Simulation summary

## rhombohedral MgSc₂SiO₆ [R3, no. 146]
PBEsol results
lowest optical phonon at the zone centre (negative if imaginary): 224.8 cm⁻¹
mean electronic relative permittivity: 4.191
long-wavelength refractive index (mean over directions): 2.047
birefringence (extraordinary less ordinary index): -0.061

## Pd3Ge [I4/mcm]
LDA results
calculated band gap: 0.00 eV

## tetragonal YAuZn₂Ge [I4mm, no. 107]
r²SCAN results
resistivity at 300 K: 21.9 μΩ cm

## monoclinic Hf₂ZrC [C2/m, no. 12]
r2SCAN+SOC results
density of states within about 0.4 eV of the Fermi level: 0.778 states/eV per atom
energy of mixing from Zr3C and Hf3C in the Immm structure: 14.56 meV/atom

## Hf4NiGe [I422]
MACE-MPA-0 (machine-learned potential) results
energy of formation: -0.47 eV per atom

## trigonal Ag₃AuSn₂ [P3̄m1, no. 164]
PET-OMat-S (machine-learned potential) results
lowest optical phonon at the zone centre (negative if imaginary): 14.53 cm⁻¹

## WC-type ruthenium monoboride
CHGNet 0.3.0 (machine-learned potential) results
volume: 10.3 Å³ per atom

## monoclinic VSeBr [P2₁/m, no. 11]
optB88-vdW results
net moment: 0.67 μB per atom